Calculated properties

wurtzite-phase Zn0.67Mg0.33O in which sulfur occupies 8.33% of the anion positions, zero external stress, random alloy modelled by one Zn32Mg16O44S4 SQS, no domain walls / HSE06 (remark: not checked against measurements) / piezoelectric tensor component e33: 1.25 C/m2 / piezoelectric tensor component e31: -0.54 C/m2 / piezoelectric tensor component e15: -0.41 C/m2 / e31,f: -1.13 C/m2